## NpSi3 (P4/mmm), neutral vacant Si site (site 1 of 2), supercell of 32 atoms
GGA-PBEsol results
avg. 1NN radial relaxation around the defect (+ outward, − inward): -0.020 angstrom
largest atomic shift in the host crystal: 0.049 angstrom

## AlBP2 (Pmn2_1), neutral vacant Al site, supercell of 32 atoms
r²SCAN results
avg. 1NN radial relaxation around the defect (+ outward, − inward): -0.216 angstrom
largest atomic shift in the host crystal: 0.478 angstrom

## Na2LiRhCl6 (R3), neutral Na vacancy (site 1 of 2), 30-atom cell
r²SCAN results
avg. 1NN radial relaxation around the defect (+ outward, − inward): 0.019 angstrom
largest atomic shift in the host crystal: 0.302 angstrom

## Zr4ScN (P-1), neutral vacant Zr site (14-fold site), supercell of 36 atoms
r²SCAN results
avg. 1NN radial relaxation around the defect (+ outward, − inward): 0.035 angstrom
largest atomic shift in the host crystal: 0.140 angstrom

## TiV3C2Ge2 (P3m1), neutral Ge-on-V antisite (site 2 of 3), 32-atom cell
r²SCAN results
avg. 1NN radial relaxation around the defect (+ outward, − inward): 0.021 angstrom
largest atomic shift in the host crystal: 0.076 angstrom

## W3Se2Te4 (P-6m2), neutral vacant Te site (site 1 of 2), supercell of 36 atoms
r2SCAN+rVV10 results
avg. 1NN radial relaxation around the defect (+ outward, − inward): -0.183 angstrom
largest atomic shift in the host crystal: 0.231 angstrom

## L12 Ni3Cr (Pm-3m), neutral Ni-on-Cr antisite, supercell of 32 atoms
GGA-PBEsol results
avg. 1NN radial relaxation around the defect (+ outward, − inward): 0.006 angstrom
largest atomic shift in the host crystal: 0.006 angstrom

## Sn4TaSe10 (P-3m1), neutral vacant Sn site (site 2 of 2), supercell of 45 atoms
r2SCAN+D3(BJ) results
avg. 1NN radial relaxation around the defect (+ outward, − inward): -0.254 angstrom

## AlInY2N4 (Pm), neutral vacant Y site (site 1 of 2), supercell of 32 atoms
GGA-PBEsol results
avg. 1NN radial relaxation around the defect (+ outward, − inward): 0.007 angstrom
largest atomic shift in the host crystal: 0.259 angstrom

## Ge3Si (R-3), neutral vacant Ge site, supercell of 64 atoms
r²SCAN results
avg. 1NN radial relaxation around the defect (+ outward, − inward): -0.406 angstrom
largest atomic shift in the host crystal: 1.194 angstrom

## ScAlNb2O8 (Cm), neutral Nb vacancy (5-fold site), 36-atom cell
r²SCAN results
avg. 1NN radial relaxation around the defect (+ outward, − inward): 0.122 angstrom
largest atomic shift in the host crystal: 0.755 angstrom

## InGa4Al3N8 (Pm), neutral Ga vacancy (site 4 of 4), 64-atom cell
HSE results
avg. 1NN radial relaxation around the defect (+ outward, − inward): 0.187 angstrom
largest atomic shift in the host crystal: 0.267 angstrom

## NiMgSi (P4/nmm), neutral Ni-on-Mg antisite, supercell of 48 atoms
r²SCAN results
avg. 1NN radial relaxation around the defect (+ outward, − inward): -0.096 angstrom
largest atomic shift in the host crystal: 0.270 angstrom

## PdCo7Si2Ge2 (Pm), neutral Co vacancy (site 7 of 7), 24-atom cell
r²SCAN results
avg. 1NN radial relaxation around the defect (+ outward, − inward): 0.001 angstrom
largest atomic shift in the host crystal: 0.194 angstrom

## Fe3RuSr4O12 (P4/mmm), neutral Ru-on-Fe antisite (site 1 of 3), supercell of 40 atoms
r²SCAN results
avg. 1NN radial relaxation around the defect (+ outward, − inward): 0.036 angstrom
largest atomic shift in the host crystal: 0.059 angstrom

## MgLa2Au3Ga4 (P-4m2), neutral Ga vacancy (site 3 of 3), 30-atom cell
r²SCAN results
avg. 1NN radial relaxation around the defect (+ outward, − inward): -0.158 angstrom
largest atomic shift in the host crystal: 0.499 angstrom